{"compound": "the gas-phase dissociative ionization e⁻ + SiHFClI → SiFClI⁺ + H + 2 e⁻", "method": "CCSD(T)//ωB97X-D3(BJ)", "remark": "not checked against measurements", "thermodynamic energy threshold E_thr at 0 K [eV]": 11.67}
{"compound": "gas-phase ion-pair formation e⁻ + MgEtCl → MgEt⁺ + Cl⁻ + e⁻", "method": "CCSD(T)//ωB97X-D3(BJ)", "remark": "not checked against measurements", "thermodynamic energy threshold E_thr at 0 K [eV]": 7.77}